We ran LAK ΔSCF on r2SCAN geometries on a Zn atom (neighbours O at 1.93, 1.97, 2.03 and 2.05 Å; nearest metal Zn at 2.99 Å) in a-InGaZnO4 at a low density of 4.75 g/cm³ (pristine structure from quench run 1) (remark: not checked against measurements; a learned potential made the glass) and found that its EB(Zn 2p) − ⟨EB(Zn 2p, defect-free film)⟩ is -0.51 eV.